Computed values

low-density a-InGaZnO4 (ρ = 5.53 g/cm³), O atom (bonded to 2 In, 1 Ga and 1 Zn at 1.89 to 2.26 Å), no defects, quench #7; LAK on r2SCAN geometries (remark: such values missed their lab check; a learned potential made the glass); ¹⁷O C_Q: -2.08 MHz